Calculated properties

HSE06+D3 predicts that Na9H4F5 (Immm) has an energy of formation of -1.76 eV per atom. r2SCAN+rVV10 predicts that cuprite (Cu2O) has an energy of formation of -0.49 eV per atom. When it is measured, the formation enthalpy is -171 kJ/mol (cubic). DFT (PBEsol) predicts that Ru2BH (P63/mmc) has an energy of formation of -0.13 eV per atom. DFT (r2SCAN) predicts that Mg2RhH6 (Fm-3m) has an energy of formation of -0.27 eV per atom. DFT (r2SCAN) gives ZrAs2 (I4/mmm) an energy of formation of -0.87 eV per atom. DFT (r2SCAN) gives RbBe2(BO3)F2 (R32) an energy of formation of -3.04 eV per atom. r2SCAN+rVV10 gives BaBi2Sb (P4/mmm) an energy of formation of -0.55 eV per atom. r2SCAN+rVV10 predicts that MoReO4F2 (P4/mmm) has an energy of formation of -2.05 eV per atom.